DFT results

AlP (F-43m) with C on 6.25% of the P sites (1.5×10²¹ cm⁻³) (periodic array of neutral dopants, at the undoped r2SCAN lattice, no spin-orbit coupling) was studied in HSE06 on r²SCAN geometries (remark: this method missed its lab check), where its hole optical effective mass equals 0.643 m₀ and its plasma energy E$_p$ without background dielectric screening equals 1.81 eV. Within PBEsol on HSE06 geometries, magnesium substituting for silicon in 3C-SiC in F$\bar{4}$3m, No. 216 (3C polytype, charge 0, spin 1, about C3v symmetry, nucleus: Mg with 4 C at 2.04 to 2.14 Å, part of the defect, 2.13 Å from the atom with the most spin) (remark: the isotropic part lacks core polarization) is found to have an A$_{iso}$(²⁵Mg) of 2.91 MHz and a b(²⁵Mg) = (A∥ − a)/2 of 1.40 MHz. Within hybrid DFT (HSE06), Si on Hf's site next to Zr on Hf's site in HfO2 in Pca21 (charge -1, spin 1/2, about C1 symmetry, nucleus: Hf with 7 O at 2.11 to 2.25 Å, 3.28 Å from the atom with the most spin) (remark: the electron may be partly the host's own; the isotropic part lacks core polarization) is found to have a Hf-177 isotropic HFCC of 10.8 MHz and a dipolar ¹⁷⁷Hf hyperfine coupling constant T (A∥ = a$_{iso}$ + 2T) of 0.79 MHz. One H2 molecule in amorphous HfAl2O5 (at one cell's lowest site, centred 1.88 Å from the nearest atom of the undisturbed glass, closest contact H to O 2.10 Å, at rest) was studied in r²SCAN+rVV10 (remark: a learned potential made the glass; for the intact gas, which may also react with the glass), where its q$_{Bader}$(molecule) equals -0.01 e, its intramolecular bond distance equals 0.751 angstrom, its maximum displacement d$_{max}$ of any glass atom equals 0.47 angstrom and its distortion energy of the glass matrix equals 0.26 eV. Zn$_2$SnO$_4$ (P$_{4122}$) with 12.5% W substitution for Sn (1.5×10²¹ cm⁻³) (non-SOC calculation, ordered array of neutral impurities, host at its undoped r2SCAN lattice constants) was studied in LAK on r²SCAN geometries (remark: not checked against measurements; dopant states pin the Fermi level, so the carrier count is an estimate), where its Fermi energy measured from the bottom of the conduction band for rigid filling of the undoped host bands with as many electrons equals 0.328 eV and its rigid-band DOS at E$_F$ of the host at the same n-type carrier concentration equals 6.2e+20 per eV per cm³. the reaction Ni(CH2CHCH2)2* → Ni(CH2CHCH2)(CH2CCH2)* + H* on Ni-terminated δ-Ni2Si(100) (axes b < a < c) precovered with 4.8 I per nm² (1.05 nm² cell) was studied in harmonic transition-state theory on optB88-vdW//rev-vdW-DF2 (remark: the same calculation in rev-vdW-DF2 missed its lab check on clean surfaces' barriers; the barrier may be too high, as the path starts above the reactants' lowest state; the layer rearranges into a higher form than its reference, and a lower one may exist; may be too fast, as any rise to the separated fragments isn't counted), where its log10 of the reactive sticking coefficient at 300 °C, neglecting site blocking by the layer equals -10.4. Within hybrid DFT (HSE06), interstitial hydrogen close to the interface between Al$_2$SiO$_5$ and GaN(0001) (depth 2.3 Å in amorphous Al$_2$SiO$_5$ from interface 2 (N-polar (000$\bar{1}$) GaN/a-Al$_2$SiO$_5$), q = +1: bonded to 2 O, q = -1: bonded to 1 Al) (remark: one site in one model) is found to have a net spin magnetic moment in charge state -1 of 0.00 μB, a nearest-neighbour distance of the H atom (H–Al), q = -1 of 1.624 angstrom and a q$_{IAO}$(H), charge state -1 of -0.27 e. The band of the Si-O stretch of O bonded to B and Si (mixed with the B-O stretch of OH bonded to B and Hf; one mode per cell) at the reacting site after the step B-O-H* + HfCl4 → B-O-HfCl3* + HCl (earlier: BCl3 binds at O-H and loses Cl as HCl, then H2O replaces the grafted group's Cl with OH, releasing HCl (twice)) on low-cristobalite SiO$_2$(101) (single-silanol coverage: 4.9 nm⁻²) (slab model with a cell area of 1.6 nm²) was studied in DFT (PBEsol) (remark: not checked against measurements; the product may have lower forms), where its IR intensity per cell from the dynamic dipole normal to the surface equals 1.3 km/mol. Within DFT (r2SCAN), the carbon-beryllium pair ($\mathrm{C_{B}}$–$\mathrm{Be_{B}}$) in h-BN in P6$_3$/mmc, No. 194 (using measured cell parameters, net charge 0) (remark: such values missed their lab check) is found to have an initial-state N 1s BE shift vs. pristine bulk (one atom, 0.7 Å from defect center) of 0.48 eV, an initial-state N 1s BE shift vs. pristine bulk (one atom, 1.9 Å from defect center) of 1.56 eV, an initial-state N 1s BE shift vs. pristine bulk (one atom, 2.0 Å from defect center) of -1.47 eV, an initial-state N 1s BE shift vs. pristine bulk (one atom, 2.6 Å from defect center) of 1.66 eV, an initial-state N 1s BE shift vs. pristine bulk (one atom, 2.7 Å from defect center) of -1.64 eV and an initial-state N 1s BE shift vs. pristine bulk (one atom, 3.1 Å from defect center) of 0.01 eV. the gas-phase activation of NH$_3$ by Cu(acac) to give the oxidative addition product CuH(acac)(NH$_2$) (acac: acetylacetonate) was studied in ωB97X-D3(BJ), where its ΔS$_{act}$ at 298 K and 1 bar (triplet PES, separated reactants as reference) equals -127.0 J/(mol K) and its change in zero-point energy on going from the free reactants to the triplet transition state equals -17.1 kJ mol⁻¹. Mg_Si at the CoSi$_2$(111)/β-Si$_3$N$_4$(0001) coincidence interface (Si-terminated CoSi$_2$) (one impurity atom per 0.49 nm², near-coincidence match of 4:1 surface cells, in-plane rotation 0°, misfit accommodated by straining Si$_3$N$_4$ -1.2% and -1.2%) was studied in RPBE (remark: not checked against measurements; an idealized interface, with no sites tried inside the Si3N4; depends on the coverage, as the cell is narrow), where its energy change on moving the solute from a substitutional site in bulk CoSi$_2$ to the most stable segregation site equals -0.45 eV. the cleavage of one I atom from adsorbed SiHI$_2$ to form SiHI* and I* on the Sc/Si termination of ScSi(010) (axes chosen so that c < a < b) was studied in harmonic transition-state theory on r²SCAN+rVV10//rev-vdW-DF2 (remark: the same calculation in rev-vdW-DF2 missed its lab check on barriers; the saddle has no imaginary mode on a rigid slab; a reactant or product has no intact minimum; further bonds break past the saddle), where its log10 k$_f$(200 °C) in s⁻¹ equals 12.2, its log10 k$_f$(300 °C) in s⁻¹ equals 12.2 and its log10 k$_f$(400 °C) in s⁻¹ equals 12.2.